First-principles data

compound	space group	functional	volume [Å³/atom]
S₂Zr	R-3m	PET-OMat-S+D3(BJ) (machine-learned potential)	22